DFT results

HgGa2Se2 (R-3m)
functional: r2SCAN+rVV10
ab-plane effective electron mass: 0.28 m_e
electron effective mass m_e* along the c direction: 0.31 m_e

C6H4KN3O3S (P2_12_12_1, #19)
functional: r2SCAN+rVV10
electron effective mass along a: 1.3 m_e

Mg2C3 (C2/m, #12)
functional: r2SCAN
electron effective mass at 7° from c*: 0.17 m_e
electron m* (∥ b): 0.56 m_e
electron effective mass m_e* at 7° from a: 1.5 m_e

ZnTi(BO3)2 (P2_1/c, #14)
functional: r2SCAN
electron effective mass at 3° from the c axis: 6.1 m_e
electron m* (∥ b): 9.5 m_e
electron eff. mass (3° off the (100) normal): 19 m_e

BaMnF6 (R-3, #148)
functional: r2SCAN+U
ab-plane effective electron mass: 3.9 m_e
electron effective mass m_e* along the c direction: 9.8 m_e

K3CdCl5 (I4/mcm, #140)
functional: r2SCAN+rVV10
ab-plane effective electron mass: 0.58 m_e
electron effective mass m_e* along the c direction: 0.56 m_e

NaGa(TeO3)2 (Pbca, #61)
functional: r2SCAN
electron effective mass m_e* along the c direction: 0.57 m_e
electron m* (∥ b): 0.59 m_e
electron effective mass along a: 0.80 m_e

SrHgPaCl6 (P-31c, #163)
functional: r2SCAN+rVV10
ab-plane effective electron mass: 20 m_e

ZrSe3 (Cmcm, #63)
functional: r2SCAN+rVV10
electron effective mass along a: 0.14 m_e
electron m* (∥ b): 2.0 m_e
electron effective mass m_e* along the c direction: 4.0 m_e

Ca5TiN4F2 (Amm2, #38)
functional: r2SCAN
electron m* (∥ b): 0.62 m_e
electron effective mass along a: 0.74 m_e
electron effective mass m_e* along the c direction: 0.83 m_e

LaSi2P6 (Cmc2_1, #36)
functional: r2SCAN
electron effective mass m_e* along the c direction: 0.79 m_e
electron effective mass along a: 1.1 m_e
electron m* (∥ b): 4.0 m_e

RbCu2ICl2 (P2_1/m, #11)
functional: r2SCAN+rVV10
electron effective mass m_e* at 6° from a: 0.35 m_e
electron m* (∥ b): 0.44 m_e
electron effective mass at 6° from c*: 0.52 m_e

BaAg2SiTe3Se (Cm, #8)
functional: r2SCAN+rVV10
electron effective mass along a: 0.37 m_e
electron m* (∥ b): 0.42 m_e
conduction-band effective mass normal to the (001) plane: 0.50 m_e

RbIn3Cr2O8(OH)6 (R-3m, #166)
functional: r2SCAN
ab-plane effective electron mass: 9.9 m_e
electron effective mass m_e* along the c direction: 6.2 m_e

C3H2KN5O5 (P2_1/c, #14)
functional: r2SCAN+rVV10
electron eff. mass (3° off the (100) normal): 19 m_e

Bi3V16O32 (P1, #1)
functional: r2SCAN+U
electron effective mass at 20° from [011]: 1.7 m_e
electron eff. mass (13° off the (100) normal): 4.7 m_e
electron effective mass at 9° from [01−1]: 12 m_e

CsZnNpSe3 (Cmcm, #63)
functional: r2SCAN+rVV10
electron effective mass along a: 0.24 m_e
electron effective mass m_e* along the c direction: 1.1 m_e
electron m* (∥ b): 2.2 m_e

BaAl2Te2Se2 (Cccm, #66)
functional: r2SCAN+rVV10
electron m* (∥ b): 0.37 m_e
electron effective mass along a: 0.45 m_e
electron effective mass m_e* along the c direction: 0.59 m_e

CaHfGeO5 (C2/c, #15)
functional: r2SCAN
electron m* (∥ b): 0.42 m_e
electron eff. mass (19° off the (100) normal): 0.46 m_e
electron effective mass at 19° from the c axis: 0.53 m_e

K2ZnTe2 (Ibam)
functional: r2SCAN+rVV10
electron m* (∥ b): 0.55 m_e
electron effective mass along a: 0.81 m_e
electron effective mass m_e* along the c direction: 2.2 m_e

Ag2SeF6 (P4_2/mnm, #136)
functional: r2SCAN
ab-plane effective electron mass: 1.2 m_e

C4H4CuN2O4Re (P2_1/c, #14)
functional: r2SCAN+rVV10
electron eff. mass (3° off the (100) normal): 1.6 m_e
electron effective mass at 3° from the c axis: 2.9 m_e
electron m* (∥ b): 3.3 m_e

potassium Kurrol's salt (KPO3) (P21/c)
functional: r2SCAN
electron effective mass at 15° from [101]: 0.59 m_e
m_e* perpendicular to that axis: 0.54 m_e

SrAl2(PO4)2F2 (P2_12_12_1, #19)
functional: r2SCAN
electron effective mass along a: 0.54 m_e
electron m* (∥ b): 0.71 m_e
electron effective mass m_e* along the c direction: 0.72 m_e